Simulation summary

crystal  symmetry  functional  electron band mass [mₑ]
Cu₈Fe₂O₅(PO₄)₄  C2  r²SCAN+U  11.00